crystal, symmetry, system, functional, remark, electron effective mass m* [m₀], observed
tetragonal Sr2HfZrO6, #123, -, DFT (LDA), -, 0.47, -
cubic BaSrZr2O6, #225, -, DFT-PBE, -, 0.51, -
tetragonal ZrO2, #137, lattice fixed to that of SnO2, DFT-PBE, -, 0.91, -
trigonal ScInAl2O6, #164, -, revPBE, -, 0.45, -
tetragonal GeSiC2, #115, (001)-plane biaxial strain: -1.5%, GLLB-SC, -, 0.31, -
rhombohedral Sc4GaN5, #166, -, DFT-PBEsol, doubtful: the gap is so narrow that the bands may be inverted, 0.29, -
trigonal HgCd3S3Se, #156, -, DFT-PBEsol, -, 0.05, -
hexagonal Al2NP, #187, -, PBE+D3(BJ), -, 0.13, -
trigonal HfZrS2Se2, #156, "+2.4% biaxial strain parallel to (0001), zero out-of-plane strain", PBE+D3(BJ), -, 0.63, -
Cd5HgS6, P3m1, +1.12% shear strain between [0001] and [11-20], DFT-PBEsol, -, 0.09, -
rhombohedral GaAlS3, #167, -, DFT-PBEsol, -, 0.34, -
triclinic Cd4Si3GeN8, #1, -, LAK, -, 0.29, -
NaLiS2, P63/mmc, -, DFT-r2SCAN, -, 0.44, -
rhombohedral Cd5SSe4, #160, (001)-plane biaxial strain: +3%, DFT-PBE, -, 0.07, -
trigonal Tl2Al2SSe3, #156, "under uniaxial strain of -2.4% in the [1-100] direction, other dimensions fixed", PBE+D3(BJ), doubtful, 0.11, -
GeSi2N4, Pm, -1% uniaxial strain along [001], DFT-PBE, -, 0.41, -
tetragonal ScGaAlN3, #107, uniaxial strain ∥ [110]: -3%, DFT-PBE, doubtful, 0.25, -
tetragonal AlBN2, #115, -, DFT (LDA), -, 0.43, -
tetragonal BaZrO2I2, #99, -, DFT-r2SCAN, -, 0.72, -
hexagonal Sc2InGaO6, #187, -, rSCAN, -, 0.43, -
Mg3ZnO4, Imm2, -2% uniaxial strain along [100], DFT-PBEsol, -, 0.30, -
ZnTe, P63mc, +1.5% uniaxial strain along [11-20], DFT-PBE, -, 0.09, unstrained ZnTe (F-43m): electron mass = 0.12 m_e (average weighted mass)
trigonal SiH, #164, (0001)-plane biaxial strain: -3%, r²SCAN+D3(BJ), -, 0.30, -
monoclinic Ge4S2SeTe, #8, -, DFT-PBE, doubtful: the gap is so narrow that the bands may be inverted, 0.12, -
cadmoselite (CdSe), -, -, r²SCAN+D3(BJ), -, 0.10, "electron mass = 0.13 m_e (wurtzite, 300 K)"
monoclinic Mg5CdO6, #12, (001)-plane biaxial strain: -0.75%, DFT-PBE, -, 0.33, -
Zr4S5Se3, -, nanosheet, DFT-r2SCAN, doubtful, 0.45, -
rhombohedral LuAlO3, #161, -, DFT (LDA), -, 0.38, -
orthorhombic Pd3Nb2Se8, #55, at 3 GPa, DFT-PBEsol, -, 0.49, -
cubic Sn3SiC4, #215, (001)-plane biaxial strain: +1.6%, LAK, -, 0.37, -
WMoO6, -, "nanosheet, uniaxial Δa/a0 = +1%, with a the shortest lattice vector", rev-vdW-DF2, -, 0.46, -
Li3BiSe3, R3c, -, LAK, -, 0.52, -